{"compound": "the reaction Ni(tmeda)(C2H4)Cl* → Ni(tmeda)Cl* + C2H4* on Ni(111)", "system": "tmeda: tetramethylethylenediamine", "method": "RPBE//rev-vdW-DF2", "remark": "the path may rise further; only an estimate, as no saddle converged; further bonds break past the saddle; the top lies below the separated reactants or products", "transition-state energy relative to the adsorbed reactant [eV]": -0.21}
{"compound": "the reaction Cu(acac)2* → Cu(acac)* + acac* on Al-terminated θ-CuAl2(001) precovered with 1.1 acac per nm²", "system": "1.83 nm² cell, acac: acetylacetonate", "method": "rev-vdW-DF2", "remark": "the saddle has no imaginary mode on a rigid slab", "Cu-O bond length in the transition state (breaking bond) [Å]": 3.07, "net Bader charge on the adsorbate in the activated complex [e]": -3.95}
{"compound": "amorphous In-Ga-O with In:Ga = 1:5", "system": "O atom (neighbours Ga at 1.95 Å (which has 4 O), Ga at 1.98 Å (5 O), Ga at 2.01 Å (5 O), Ga at 2.27 Å (5 O); 3.87 Å from the defect) at an O vacancy (charge +2; the missing O was bonded to 1 In and 2 Ga; nearest metals Ga at 2.4 Å, Ga at 2.6 Å, In at 2.6 Å, In at 3.0 Å and Ga at 3.1 Å)", "method": "r2SCAN ΔSCF", "remark": "not checked against measurements; a learned potential made the glass; includes a lasting rearrangement of the glass; without the cell's charged background, about 0.2 eV higher per unit of positive charge", "ΔBE(O 1s) relative to the O mean in the defect-free film [eV]": -0.05}
{"compound": "bare wurtzite ZnO(10-10) surface", "system": "surface Zn atom (bonded to 2 O, and to 2 F of the adsorbate; 0.1 Å below the adsorbate-free surface's top heavy atom) beside reacted MoF6 (split into F5MoO (with O from the slab, on Zn) and F (on Zn)), coverage 0.75 × 10¹⁴ cm⁻²", "method": "PBEsol ΔSCF on r2SCAN+rVV10 geometries", "remark": "its lab check passed, but had no case like this; other products may be lower", "Zn 2p3/2 core-level shift with respect to the substrate line [eV]": 0.87}
{"compound": "cubic gallium phosphide", "system": "magnesium replacing gallium next to a gallium-site vacancy (Mg_Ga–V_Ga), minimum-energy configuration at every charge state", "method": "DD-r2SCAN", "remark": "the pair may not be bound; not checked against measurements", "(-3/-2) defect level above the top of the valence band [eV]": 1.29, "pressure derivative of the (-2/-3) level position above the valence-band maximum [meV/GPa]": 45, "pressure coefficient of EC − ε(-2/-3) [meV/GPa]": -63}
{"compound": "4H-silicon carbide", "system": "arsenic replacing silicon next to scandium replacing silicon (As_Si–Sc_Si), 4H polytype, charge +1, spin 1/2, on the hexagonal site of Si and the quasi-cubic site of Si, about Cs symmetry, nucleus: As with 4 C at 1.88 to 1.94 Å, part of the defect, 5.11 Å from the atom with the most spin", "method": "DD-PBE0 on HSE06 geometries", "remark": "the isotropic part lacks core polarization", "A_iso(⁷⁵As) [MHz]": 0.42, "⁷⁵As anisotropic hyperfine constant b (A∥ = a + 2b) [MHz]": 0.19}
{"compound": "AlCl3 adsorbed on Al/Ni-terminated NiAl(110) precovered with 1.2 iPr-dad per nm²", "system": "1.64 nm² cell, iPr-dad: 1,4-diisopropyl-1,4-diazabutadiene", "method": "rev-vdW-DF2", "d_min(Al–Ni), adsorbate Al to surface Ni [Å]": 2.35, "d_min(Al_ads-Al_surf) [Å]": 3.03, "d_min(Cl–Al), adsorbate Cl to surface Al [Å]": 2.52, "longest Al-Cl bond length in the adsorbate [Å]": 2.29}
{"compound": "bare TiN (100) substrate", "system": "surface Ti atom (bonded to 5 N, and to S of the adsorbate; level with the adsorbate-free surface's top heavy atom) beside intact adsorbed COS, coverage 0.86 × 10¹⁴ cm⁻²", "method": "r2SCAN ΔSCF on r2SCAN+rVV10 geometries", "remark": "its lab check passed, but had no case like this; its calibration, in a metal, may not carry over", "Ti 2p3/2 core-level binding energy relative to EF (calibrated against one experimental peak) [eV]": 454.85}
{"compound": "corundum (alumina)", "system": "platinum replacing aluminum (Pt_Al), charge +2, spin 1/2, about C1 symmetry, nucleus: O with 4 Al at 1.85 to 2.00 Å, 3.49 Å from the atom with the most spin", "method": "HSE06", "local p-channel spin population (PAW-sphere projection) [electrons]": 0.027}
{"compound": "amorphous InGaZnO4 with 6.9 × 10¹⁴ OH groups/cm²", "system": "reaction OH* + HCOOH → O2CH* + H2O (surface group's replacement), 1.16 nm² supercell", "method": "HSE06-D3(BJ)//r2SCAN+rVV10", "remark": "not checked against measurements; one patch of a glass that a learned potential made", "energy of reaction ΔEr (reactants and products both separated) [eV]": -0.52, "ΔE (separated reactants → adsorbed products, before desorption) [eV]": -1.10, "energy cost of releasing the product molecule from the surface into the gas phase [eV]": 0.57}
{"compound": "(01-12) surface of GaF3 with one extra GaF3 unit", "system": "reaction Ga* + F* + HNMe2(g) → Ga(NMe2)* + HF(g) at the added Ga atom (originally bonded to 6 F), 2.01 nm² surface cell", "method": "r2SCAN+rVV10", "remark": "not checked against measurements; a state may be metastable", "reaction energy ΔE for taking up the ligand [eV]": -0.37}
{"compound": "the reactant complex of the gas-phase protolysis Mo((CH3)3CN)2Cl2 + N2H4 → Mo((CH3)3CN)2(NH2NH)Cl + HCl", "system": "singlet", "method": "ωB97X-D3(BJ)", "length of the Mo–Cl bond that is cleaved in the reaction [Å]": 2.37, "Mayer bond order of the reaction's scissile Mo–Cl bond": 0.87, "length of the H–N bond that is cleaved in the reaction [Å]": 1.02, "Mayer bond order of the reaction's scissile H–N bond": 0.98, "separation of the molybdenum and nitrogen atoms between which the reaction forms a bond [Å]": 2.31, "MBO of the Mo–N bond that forms in the reaction": 0.49}
{"compound": "gaseous Ru(dmpd)2", "system": "name: bis(2,4-dimethylpentadienyl)ruthenium", "method": "binary-encounter-Bethe (BEB) theory on G0W0 levels//ωB97X-D3(BJ)", "remark": "not checked against measurements", "maximum total electron-impact ionization cross section [Å²]": 46.6, "electron energy at which the ionization cross section peaks [eV]": 70}
{"compound": "the reaction CH2CCH* → CH2CC* + H* on Al/Cu-terminated η2-CuAl(001) (axes b < c < a)", "method": "harmonic transition-state theory on rev-vdW-DF2", "remark": "this method missed its lab check on barriers", "log10 of the rate constant of the forward reaction in s⁻¹ at 200 °C": 1.2, "log10 of the rate constant of the forward reaction in s⁻¹ at 300 °C": 3.3, "log10 of the rate constant of the forward reaction in s⁻¹ at 400 °C": 4.8, "base-10 logarithm of the per-site reverse rate constant in s⁻¹ at 300 °C and unit coverages": 7.2}
{"compound": "amorphous In-Zn oxide (In:Zn = 1:3)", "system": "Zn atom (bonded to 4 O at 1.88 to 2.13 Å), defect-free, quenched sample 5", "method": "r2SCAN with semicore states", "remark": "such values missed their lab check; a learned potential made the glass", "C_Q(⁶⁷Zn) [MHz]": 26.6}
{"compound": "amorphous In-Ga-O with In:Ga = 2:1", "system": "O atom (bonded to 3 In and 1 Ga; 3.18 Å from the defect) at two interstitial H from a split H2 (charge 0; as one H on metal and a hydroxyl; the metals nearest to either H are In at 1.8 Å, Ga at 2.6 Å, In at 2.7 Å, In at 2.7 Å and In at 2.8 Å)", "method": "HSE06 on r2SCAN geometries", "remark": "such values missed their lab check; a learned potential made the glass", "¹⁷O quadrupole coupling constant (C_Q) [MHz]": 2.33}